Calculated properties

With r2SCAN, we obtain for the (001) monoclinic Ta3Nb8 surface (space group C2/m, No. 12) (film thickness 6.2 Å) a D(E) averaged from about 0.2 eV below to about 0.2 eV above EF of 1.038 states/eV per atom.

With r2SCAN, we obtain for the (100) tetragonal Mg4Rh3Cu surface (space group I4/mmm, No. 139) (film thickness 10.9 Å) a D(E) averaged from about 0.2 eV below to about 0.2 eV above EF of 0.337 states/eV per atom.

Calculations on tetragonal HfVAu4 (space group P4/mmm, No. 123) with LDA yield a D(E) averaged from about 0.2 eV below to about 0.2 eV above EF of 0.866 states/eV per atom, a degree of spin polarisation around EF of 58.36 % and a largest single-site spin moment (m_max) of 1.901 μB.

With LDA, we obtain for the (10-10) rhombohedral AgSb3 surface (space group R-3m, No. 166) (film thickness 12.1 Å) a D(E) averaged from about 0.2 eV below to about 0.2 eV above EF of 0.340 states/eV per atom.

Calculations on the (11-20) trigonal BaSrPt2Ga2 surface (space group P-3m1, No. 164) (film thickness 10.9 Å) with r2SCAN yield a D(E) averaged from about 0.2 eV below to about 0.2 eV above EF of 0.517 states/eV per atom.

With r2SCAN-L, we obtain for monoclinic W6Ag (space group C2/m, No. 12) a D(E) averaged from about 0.2 eV below to about 0.2 eV above EF of 0.523 states/eV per atom.

Calculations on the (010) monoclinic PtPdTeSe3 surface (space group Pc, No. 7) (film thickness 18.0 Å) with rev-vdW-DF2 yield a D(E) averaged from about 0.2 eV below to about 0.2 eV above EF of 0.397 states/eV per atom.

Calculations on the (110) surface of MgSc3In2 (space group P4/mmm) (5.0 Å film) with HSE06 yield a D(E) averaged from about 0.2 eV below to about 0.2 eV above EF of 0.765 states/eV per atom.

With r2SCAN, we obtain for the (110) orthorhombic La2AgCu surface (space group Pmc21, No. 26) (film thickness 3.7 Å) a D(E) averaged from about 0.2 eV below to about 0.2 eV above EF of 1.294 states/eV per atom.

With PBEsol, we obtain for tetragonal Mn2GeSe4 (space group I-42m, No. 121) (remark: not the ground state) a D(E) averaged from about 0.2 eV below to about 0.2 eV above EF of 0.220 states/eV per atom, a degree of spin polarisation around EF of 36.67 % and a largest single-site spin moment (m_max) of 4.086 μB.

With MS1, we obtain for the (110) tetragonal Mg2La3In surface (space group P4/mmm, No. 123) (film thickness 11.0 Å) a D(E) averaged from about 0.2 eV below to about 0.2 eV above EF of 1.057 states/eV per atom.

With r2SCAN+SOC, we obtain for the (110) surface of LaPtAs (space group I41md) (4.5 Å film) a D(E) averaged from about 0.2 eV below to about 0.2 eV above EF of 0.539 states/eV per atom.

With HSE06, we obtain for the (10-10) trigonal IrPt2 surface (space group P-3m1, No. 164) (film thickness 16.7 Å) a D(E) averaged from about 0.2 eV below to about 0.2 eV above EF of 0.927 states/eV per atom.

With r2SCAN, we obtain for a film with its surfaces parallel to the (010) planes of Ta5Ru (approx. thickness: 14 Å, orientation: {110} (parent cubic basis), substitution: Nb for outermost Ta) a D(E) averaged from about 0.2 eV below to about 0.2 eV above EF of 0.857 states/eV per atom.

Calculations on the (010) monoclinic Pt3Pd2Ga surface (space group C2/m, No. 12) (film thickness 12.5 Å) with PBEsol yield a D(E) averaged from about 0.2 eV below to about 0.2 eV above EF of 1.165 states/eV per atom.

With HSE06, we obtain for the (110) tetragonal AgCu3 surface (space group P4/mmm, No. 123) (film thickness 7.6 Å) (remark: doubtful) a D(E) averaged from about 0.2 eV below to about 0.2 eV above EF of 0.270 states/eV per atom.

Calculations on the (11-20) rhombohedral AuIn2Sn2Sb surface (space group R-3m, No. 166) (film thickness 5.4 Å) with r2SCAN+SOC (remark: doubtful) yield a D(E) averaged from about 0.2 eV below to about 0.2 eV above EF of 0.535 states/eV per atom.

With HSE06, we obtain for the (11-20) trigonal MnFePdNi surface (space group P3m1, No. 156) (film thickness 5.1 Å) a D(E) averaged from about 0.2 eV below to about 0.2 eV above EF of 0.197 states/eV per atom, a degree of spin polarisation around EF of 20.13 % and a largest single-site spin moment (m_max) of 4.143 μB.

With LDA, we obtain for the (10-10) surface of WNi2 (space group P6/mmm) (7.0 Å film) a D(E) averaged from about 0.2 eV below to about 0.2 eV above EF of 1.035 states/eV per atom.

With LDA, we obtain for the (010) monoclinic Rh4NiZn surface (space group C2/m, No. 12) (film thickness 11.8 Å) a D(E) averaged from about 0.2 eV below to about 0.2 eV above EF of 1.681 states/eV per atom.

Calculations on monoclinic Ti3Cu2Al4 (space group C2/m, No. 12) with PBEsol yield a D(E) averaged from about 0.2 eV below to about 0.2 eV above EF of 0.624 states/eV per atom, a polycrystalline shear modulus in the Voigt-Reuss-Hill approximation of 87.08 GPa, an aggregate Young's modulus Y (VRH) of 212.9 GPa, a Hill-averaged Poisson ratio of 0.222, a longitudinal wave velocity of the polycrystalline aggregate of 7.186 km/s and a polycrystalline transverse sound velocity of 4.294 km/s.

Calculations on the (11-20) hexagonal MgSc4C2S surface (space group P-6m2, No. 187) (film thickness 6.7 Å) with r2SCAN+D3(BJ) yield a D(E) averaged from about 0.2 eV below to about 0.2 eV above EF of 0.403 states/eV per atom.

With r2SCAN, we obtain for the (100) CrB-type LaGa surface (film thickness 6.7 Å) a D(E) averaged from about 0.2 eV below to about 0.2 eV above EF of 1.210 states/eV per atom.

Calculations on the (001) surface of YbNi4P2 (space group P42/mnm) (5.3 Å film) with PBEsol yield a D(E) averaged from about 0.2 eV below to about 0.2 eV above EF of 1.154 states/eV per atom.